Compound	Space group	System	Functional	Remark	Result
reaction Ir(EtCp)(cod)* + H* → Ir(cod)* + EtCpH* on Al/Ir-terminated IrAl(110)	-	EtCpH: 1-ethylcyclopentadiene, cod: 1,5-cyclooctadiene	harmonic transition-state theory on rev-vdW-DF2	this method missed its lab check on barriers; the path may rise further; a lower path, on which other bonds change too, may exist; only an estimate, as no saddle converged	log₁₀(k1/s⁻¹), forward step, per site with θ = 1 for each adsorbed reactant, T = 200 °C -5.1; log₁₀(k1/s⁻¹), forward step, per site with θ = 1 for each adsorbed reactant, T = 300 °C -1.9; log₁₀(k1/s⁻¹), forward step, per site with θ = 1 for each adsorbed reactant, T = 400 °C 0.3; log10 of the reverse reaction rate per site in s⁻¹ at unit coverages and 300 °C -17.6
Ir(cod)Cp adsorbed on Ir(211)	-	cod: 1,5-cyclooctadiene	r²SCAN+rVV10//rev-vdW-DF2	the same calculation in rev-vdW-DF2 missed its lab check	formation energy (against Ir(cod)Cp(g)) -2.62 eV; formation energy relative to Ir(s), CH4(g) and H2(g) 13.43 eV
Ru_Ni at the Σ5 (310)[001] STGB of CsCl-type NiAl	-	0.78 nm² per solute atom	DFT (PBEsol)	not checked against measurements	Rice-Wang embrittlement energy per solute atom, signed negative for embrittlers and positive for cohesion enhancers, solute not redistributed after cleavage 0.63 eV
amorphous SiO2 with 4.1 OH per nm²	-	reaction O-H* + Ru(C6H6)(chd) → O-Ru(C6H6)(chd·H)* (Ru(C6H6)(chd) = (benzene)(1,3-cyclohexadiene)ruthenium), 1.45 nm² cell, gas at 10 Pa	transition-state theory on optB88-vdW//r²SCAN+rVV10	r2SCAN+rVV10 missed its lab check on sticking probabilities; a lower path may exist; one patch of a glass that a learned potential made; the product can fall back, so it assumes a further step that takes 1 s; the slab has a lower form	log10 of the net rate per site in s⁻¹ at 150 °C, for this reaction in the absence of competing ones 2.8; log10 of the net rate per site in s⁻¹ at 250 °C, for this reaction in the absence of competing ones -0.4; log10 of the net rate per site in s⁻¹ at 350 °C, for this reaction in the absence of competing ones -2.7; log10 of the net rate per site in s⁻¹ at 450 °C, for this reaction in the absence of competing ones -4.5
B-tantala	No. 15	rhenium substitutional on tantalum	r2SCAN meta-GGA	-	QTAIM charge of the Re atom with the defect in the +2 charge state 3.13 e; QTAIM charge of the Re atom with the defect in the +1 charge state 2.91 e; QTAIM charge of the Re atom with the defect in the 0 charge state 2.66 e; QTAIM charge of the Re atom with the defect in the -1 charge state 2.40 e; QTAIM charge of the Re atom with the defect in the -2 charge state 2.14 e; QTAIM charge of the Re atom with the defect in the -3 charge state 1.93 e
O3 on clean α-Al2O3(0001)	-	molecularly adsorbed at 0.73 per nm²	r²SCAN+rVV10	-	shortest bond from adsorbate O to surface Al 1.90 angstrom; largest-magnitude change in O-O bond length on adsorption (signed) 0.102 angstrom
amorphous InGaZnO_x (In/Ga/Zn molar ratio 1/2/1)	-	O atom (bonded to 1 In, 1 Ga and 1 Zn; 2.98 Å from the defect) at an O vacancy (charge 0; the missing O was bonded to 2 Ga and 1 Zn; nearest metals Zn at 1.6 Å, Ga at 1.6 Å, Ga at 1.6 Å, Ga at 3.1 Å and Ga at 3.3 Å)	r2SCAN meta-GGA	not checked against measurements; a learned potential made the glass; with the core hole its sign may differ	initial-state O 1s core-level shift (CLS) from the mean O binding energy in the defect-free film -0.14 eV; initial-state ΔBE(O 1s) vs. the same atom without the defect -0.13 eV
surface reaction SiClF2* → SiF2* + Cl* on the Si-terminated PtSi(011) surface (axes b < a < c)	-	-	harmonic transition-state theory on RPBE//rev-vdW-DF2	-	lg(k_fwd/s⁻¹) at 200 °C 5.5; lg(k_fwd/s⁻¹) at 300 °C 6.7; lg(k_fwd/s⁻¹) at 400 °C 7.6; log10 of the reverse reaction rate per site in s⁻¹ at unit coverages and 300 °C 5.5
reaction TiCl3(NSi2H6)(g) → TiCl3(g) + NSi2H6(g)	-	-	ωB97M-V//ωB97X-D3(BJ)	not checked against measurements	bond dissociation energy D_0 3.56 eV
As dangling bond with mixed Al/Ga/In back bonds (one of each) near the As-terminated In0.5Ga0.5As(001)/Al2O3 interface	-	1.0 Å into the In0.5Ga0.5As from interface 2, the lower As-terminated (001) face of In0.5Ga0.5As against Al2O3, total charge 0, reaction: As• + H2 → As-H + H	r2SCAN meta-GGA	one path at one site in one model; the released atom ends up bonded, not free; the end is hardly a minimum; only H's modes are counted, with one too many at the saddle; not checked against measurements	vibrational zero-point term in the forward activation barrier for ¹H -0.083 eV; zero-point vibrational energy (ZPVE) correction to the forward barrier height, deuterium case -0.059 eV; ZPE correction to the reverse activation energy (H) -0.067 eV; zero-point vibrational energy correction to the reverse activation barrier, deuterium isotope -0.047 eV; reaction ZPE change, products minus reactants, with ¹H -0.017 eV; ΔZPE of reaction for D -0.012 eV
cubic copper	No. 225	decohesion at a (111) layer of platinum atoms substituting for copper, Pt areal density 4.52 nm⁻², i.e. 1 per 4 in-plane primitive cells, uncharged cell, interlayer spacing 2.06 Å at the cut	PBEsol on rescaled r²SCAN geometries	the same calculation in r2SCAN missed its lab check	segregation energy per Pt atom from the bulk to the relaxed fracture surface (negative for an embrittler) -0.06 eV; relaxed (W_sep − W_sep,pure)/W_sep,pure -1.4 %
a-InGaZnO4 obtained at a quenching rate of 270 K ps⁻¹	-	In atom (bonded to 6 O; 2.65 Å from the defect) at interstitial H (charge -1; as a hydroxyl; nearest metals Zn at 2.6 Å, In at 2.7 Å, In at 2.7 Å, In at 2.7 Å and In at 2.9 Å)	r2SCAN meta-GGA	such values missed their lab check, which had only other elements; a learned potential made the glass; it may ionize in a larger cell; metals trap two of the electrons, and in HSE06 such forms are almost never as stable as charge +1	quadrupole coupling constant C_Q of ¹¹⁵In -154 MHz; EFG asymmetry parameter η 0.74
monoclinic HfO2 (-111) surface after fluorination (18.3 × 10¹⁴ F atoms/cm²)	-	N atom (bonded to 2 C and Hf, and to Hf of the surface; N-C 1.48 to 1.49 Å, N-Hf 2.35 Å, N-surface Hf 2.16 Å) of intact adsorbed Hf(NMe2)4, surface coverage 0.76 nm⁻²	HSE06 ΔSCF on r²SCAN+rVV10 geometries	not checked against measurements; the surface is metastable, as it has a lower form; a bond of the surface opens	core-level shift (CLS) of N 1s referenced to the N atom with 2 C and one Hf as nearest neighbors in an isolated Hf(NMe2)4 molecule 2.60 eV
gaseous CH2I	-	name: iodomethyl radical	ωB97X-D3(BJ)	-	Hirshfeld charge on C -0.14 e; Hirshfeld charge per H atom 0.06 e; Hirshfeld charge on I 0.03 e; integrated spin density on the C atom (Hirshfeld partitioning) 0.73; Hirshfeld spin population on each H atom 0.04; integrated spin density on the I atom (Hirshfeld partitioning) 0.18
H-covered Si(001)-(2×1) whose reaction site has one C atom directly underneath	-	reaction H* + H* → H2(g) (recombinative desorption) at neighbouring atoms of two dimers in one row (Si-H and Si-H), 2.36 nm² supercell	ωB97M-V//r²SCAN+rVV10	not checked against measurements	E_rxn to fully separated products 2.79 eV; reaction energy, final state = products on the surface before desorption 2.72 eV; E_des of the gaseous product 0.07 eV
fluorinated anatase TiO2(101), with 5.2 terminal F and 5.2 bridging F per nm²	-	band of the Ti-F stretch of F bonded to Ti (one mode per cell), 1.2 nm² surface cell	DFT (PBEsol)	not checked against measurements; rough, from few k-points	in-plane IR intensity per cell (x + y) 110 km/mol